Simulation summary

At the RPBE level, a Si dangling bond (backed by two Si and one Ge, a centre of the Pb family) near the interface of SiO2/Si0.5Ge0.5(001) strained to Si (0.9 Å into the Si0.5Ge0.5 from interface 1, total charge 0, reaction: Si• + NH3 → Si-NH2 + H) (remark: one path at one site in one model; the bonds that change differ from those named; the released atom ends up bonded, not free; may include a change elsewhere in the stack; the products have a lower arrangement; not checked against measurements) shows an energy of the final state relative to the neutral dangling bond alone and NH3 in the gas of 0.74 eV.

According to LC-ωPBE, an unsaturated bond on a Si atom bonded to three other Si atoms, close to the interface of Al2O3 on Si(001) (0.5 Å into the Si from interface 2, the lower (001) face of Si against Al2O3, total charge 0, reaction: Si• + NH3 → Si-NH2 + H) (remark: one path at one site in one model; the bonds that change differ from those named; the end is hardly a minimum; the products have a lower arrangement; not checked against measurements) has an energy of the final state relative to the neutral dangling bond alone and NH3 in the gas of 0.76 eV.